splitting of SiHN(CH3)2* into N(CH3)2* and SiH* on the tetragonal WSi2(112) surface with silicon as the outermost layer by rev-vdW-DF2 -> length of the breaking N-Si bond in the transition state 2.49 angstrom, transition-state imaginary-mode wavenumber with immobile slab atoms, sign dropped 30 cm^-1, net Bader charge on the adsorbate in the activated complex -0.63 e, ZPE correction to E_a,fwd -0.03 eV